With DD-r²SCANH with spin-orbit coupling, we obtain for SrTiSiO5 (C2/c) a calculated band gap of 5.51 eV.
With DFT (r2SCAN), we obtain for SrCu2GeAs (I4mm) a phonon-limited resistivity at 300 K of 18.2 μΩ cm.
Calculations on V2O5 (Pmc2_1) with DFT (r2SCAN) yield a density of 3.18 g/cm³, an energy above competing phases of 11 meV/atom and a cohesive energy of 5.83 eV/atom. Experiment gives V2O5 (Pmmn) a density of 3.36 g/cm³ (293 K) and a cohesive energy of 5.68 eV per atom (atomization enthalpy at 298 K, from measured heats, thermochemical cycle).
Calculations on Th2O2SeS (P4/nmm) (temperature: 300) with DFT (r2SCAN) yield a share of the heat-carrying phonons' scattering that is by four-phonon collisions at 300 K by the Boltzmann equation in r2SCAN of 4 % and a free path beyond which half of the heat is carried at 300 K by the Boltzmann equation in r2SCAN of 25.2 nm.